{"formula": "In-Ga-Zn oxide (amorphous, 1:3:2 metal atomic ratio)", "case": "O atom (bonded to 2 In, 1 Ga and 1 Zn; 2.79 Å from the defect) at an O vacancy holding one H (charge +1; as H on metal; the missing O was bonded to 2 In, 1 Ga and 1 Zn; nearest metals In at 2.0 Å, Zn at 2.1 Å, In at 2.4 Å, Ga at 3.0 Å and Ga at 3.3 Å)", "xc": "HSE06 on r²SCAN geometries", "remark": "such values missed their lab check; a learned potential made the glass", "¹⁷O quadrupolar coupling constant C_Q [MHz]": 3.43}
{"formula": "amorphous GaZnO_x (Ga/Zn = 2/1)", "case": "O atom (bonded to 1 Ga and 2 Zn at 1.80 to 1.96 Å), defect-free, quenched sample 5", "xc": "HSE06 on r²SCAN geometries", "remark": "such values missed their lab check; a learned potential made the glass", "¹⁷O quadrupolar coupling constant C_Q [MHz]": 5.07}
{"formula": "amorphous GaZnO_x (Ga/Zn = 5/1)", "case": "O atom (bonded to 3 Ga; 3.64 Å from the defect) at an O vacancy (charge +2; the missing O was bonded to 3 Ga; nearest metals Ga at 1.8 Å, Ga at 2.4 Å, Ga at 2.6 Å, Ga at 2.9 Å and Ga at 3.3 Å)", "xc": "HSE06 on r²SCAN geometries", "remark": "such values missed their lab check; a learned potential made the glass; includes a lasting rearrangement of the glass", "¹⁷O quadrupolar coupling constant C_Q [MHz]": 6.26}
{"formula": "amorphous GaZnO_x (Ga/Zn = 1/1)", "case": "O atom (bonded to 3 Ga and 1 Zn; to 2 Ga and 1 Zn without the defect; 2.62 Å from the defect) at interstitial H (charge -1; as H on metal; nearest metals Ga at 1.6 Å, Zn at 2.2 Å, Ga at 2.5 Å, Zn at 2.9 Å and Zn at 3.0 Å)", "xc": "LAK on r²SCAN geometries", "remark": "such values missed their lab check; a learned potential made the glass; usually not the lowest form at this charge", "¹⁷O quadrupolar coupling constant C_Q [MHz]": 2.56}
{"formula": "In-Ga-Zn oxide (amorphous, 2:1:3 metal atomic ratio)", "case": "O atom (bonded to 1 Ga and 3 Zn at 1.90 to 2.11 Å), defect-free, quenched sample 3", "xc": "r2SCAN", "remark": "such values missed their lab check; a learned potential made the glass", "¹⁷O quadrupolar coupling constant C_Q [MHz]": -1.70, "electric-field-gradient (EFG) asymmetry η": 0.64}
{"formula": "amorphous In-Ga-Zn oxide (In:Ga:Zn = 3:2:1)", "case": "O atom (bonded to 2 In and 1 Ga; 3.57 Å from the defect) at interstitial H (charge -1; as H on metal; nearest metals Ga at 1.6 Å, Ga at 2.9 Å, In at 3.0 Å, Zn at 3.5 Å and Ga at 3.5 Å)", "xc": "HSE06 on r²SCAN geometries", "remark": "such values missed their lab check; a learned potential made the glass; usually not the lowest form at this charge", "¹⁷O quadrupolar coupling constant C_Q [MHz]": 4.57}
{"formula": "amorphous In-Ga-Zn oxide (In:Ga:Zn = 1:4:1)", "case": "O atom (bonded to 1 In and 2 Ga; 2.88 Å from the defect) at an O vacancy (charge 0; the missing O was bonded to 3 Ga; nearest metals Ga at 2.2 Å, Ga at 2.3 Å, Ga at 2.3 Å, Zn at 2.8 Å and Ga at 3.1 Å)", "xc": "r2SCAN", "remark": "such values missed their lab check; a learned potential made the glass; includes a lasting rearrangement of the glass", "¹⁷O quadrupolar coupling constant C_Q [MHz]": 6.18, "electric-field-gradient (EFG) asymmetry η": 0.12}
{"formula": "amorphous Ga-Zn oxide (Ga:Zn = 1:2)", "case": "O atom (bonded to 1 Ga and 2 Zn; 3.46 Å from the defect) at interstitial H (charge +1; as a hydroxyl; nearest metals Ga at 2.5 Å, Zn at 2.6 Å, Zn at 2.7 Å, Ga at 2.8 Å and Zn at 3.0 Å)", "xc": "LAK on r²SCAN geometries", "remark": "such values missed their lab check; a learned potential made the glass; includes a lasting rearrangement of the glass; the sign means little, as η is near 1", "¹⁷O quadrupolar coupling constant C_Q [MHz]": 4.75}
{"formula": "amorphous InZnO_x (In/Zn = 2/1)", "case": "O atom (bonded to 4 In; 3.48 Å from the defect) at an O vacancy holding one H (charge +1; as H on metal; the missing O was bonded to 2 In and 2 Zn; nearest metals Zn at 1.8 Å, Zn at 2.0 Å, In at 2.1 Å, In at 3.0 Å and In at 3.7 Å)", "xc": "r2SCAN", "remark": "such values missed their lab check; a learned potential made the glass; includes a lasting rearrangement of the glass", "¹⁷O quadrupolar coupling constant C_Q [MHz]": 1.65, "electric-field-gradient (EFG) asymmetry η": 0.74}
{"formula": "amorphous InZnO_x (In/Zn = 5/1)", "case": "O atom (bonded to 4 In; 3.16 Å from the defect) at an O vacancy holding one H (charge -1; as H on metal; the missing O was bonded to 3 In; nearest metals In at 1.7 Å, In at 2.0 Å, In at 2.3 Å, In at 2.9 Å and Zn at 3.4 Å)", "xc": "r2SCAN", "remark": "such values missed their lab check; a learned potential made the glass; the structure isn't a minimum in HSE06; it may ionize in a larger cell; metals trap two of the electrons, and in HSE06 such forms are almost never as stable as charge +1", "¹⁷O quadrupolar coupling constant C_Q [MHz]": -2.93, "electric-field-gradient (EFG) asymmetry η": 0.74}
{"formula": "In-Ga-Zn oxide (amorphous, 10:1:1 metal atomic ratio)", "case": "O atom (of a hydroxyl; neighbours Ga at 1.86 Å (which has 5 O), In at 2.24 Å (6 O); H at 0.996 Å; 1.0 Å from the defect) at interstitial H (charge +1; as a hydroxyl; nearest metals Ga at 2.4 Å, In at 2.6 Å, In at 2.8 Å, In at 2.9 Å and Zn at 3.2 Å)", "xc": "r2SCAN", "remark": "such values missed their lab check; a learned potential made the glass; includes a lasting rearrangement of the glass", "¹⁷O quadrupolar coupling constant C_Q [MHz]": -4.89, "electric-field-gradient (EFG) asymmetry η": 0.87}
{"formula": "low-density a-InGaZnO4 (ρ = 5.53 g/cm³)", "case": "O atom (bonded to 2 Ga and 1 Zn; 3.31 Å from the defect) at an O vacancy holding one H (charge -1; as H on metal; the missing O was bonded to 1 Ga and 2 Zn; nearest metals Zn at 1.2 Å, Zn at 1.8 Å, Ga at 1.9 Å, Zn at 3.3 Å and Ga at 3.8 Å)", "xc": "r2SCAN", "remark": "such values missed their lab check; a learned potential made the glass; it may ionize in a larger cell; metals trap two of the electrons, and in HSE06 such forms are almost never as stable as charge +1", "¹⁷O quadrupolar coupling constant C_Q [MHz]": 4.42, "electric-field-gradient (EFG) asymmetry η": 0.48}